Simulation summary

Within DFT (PBEsol), a neutral interstitial O atom (O(i)) in gamma-vanadium dihydride (24-atom cell, V-rich growth conditions) is found to have a ΔEf of -1.0 eV.
Within HSE06 hybrid DFT, a neutral vacant Y site (Va(Y)) in Al3Ga3Y2 [Pmmm] (32-atom cell, chemical potentials of the pure elements) (remark: doubtful: it includes the strain energy of another functional's geometry) is found to have a ΔEf of 2.8 eV.
A neutral Ga-on-Pd antisite defect (Ga(Pd)) in Ga4PdRh2Y [R-3m] (32-atom cell, chemical potentials of the pure elements) was studied in r2SCAN+D3(BJ), where its ΔEf equals 2.1 eV.
Within AM05, a neutral interstitial C atom (C(i)) in NiGe2 (nickel digermanide) [Fm-3m] (24-atom cell, Ni-rich growth conditions) (remark: doubtful: it includes the strain energy of another functional's geometry) is found to have a ΔEf of 4.1 eV.